## Ag5Al6 (C2/m)
r²SCAN results
reflectance (450 nm): 80 %
reflectance (550 nm): 78 %
reflectance (633 nm): 78 %
reflectance (650 nm): 78 %